cubic Y2RhGa [Fm-3m] by r2SCAN+rVV10 => magnetization M 0.0 μB per atom
Sc3Bi2Te [P63/mmc] by r²SCAN => magnetization M 0.0 μB per atom
M-yttrium niobate by r2SCAN+rVV10 => magnetization M 0.0 μB per atom
trigonal zirconium molybdate [P-3m1] by r2SCAN+rVV10 => magnetization M 0.0 μB per atom
rhombohedral MnIr2Al4 [R-3m] by r²SCAN => magnetization M 0.5 μB per atom
hexagonal Sr24AlSb8O3(BO3)7 [P-6m2] by r2SCANh => magnetization M 0.0 μB per atom
Ag24FeSb7O32 [P1] by r²SCAN (remark: the magnetic order is undecided) => magnetization M 0.0 μB per atom
MgSbS2Cl [C2/m] by r2SCAN+rVV10 => magnetization M 0.0 μB per atom
triclinic In3Al8AsP12 [P1] by r²SCAN => magnetization M 0.0 μB per atom
cubic Zn8TeSe7 [F-43m] by r²SCAN => magnetization M 0.0 μB per atom
orthorhombic CaNi2Cu3 [Cmmm] by r²SCAN => magnetization M 0.0 μB per atom
monoclinic CsPr(CO3)2 [C2/c] by r2SCAN+rVV10 (remark: 4f moments left out) => magnetization M 0.0 μB per atom
triclinic Ba15CuSn8Te24 [P1] by HSEsol (remark: the magnetic order is undecided) => magnetization M 0.0 μB per atom
monoclinic Bi2Zr4O11 [C2/c] by r²SCAN => magnetization M 0.0 μB per atom
tetragonal Sr8As5Br [I-4] by r2SCAN+rVV10 => magnetization M 0.0 μB per atom
tetragonal Fe5Al4Si [P4/mmm] by r²SCAN => magnetization M 0.3 μB per atom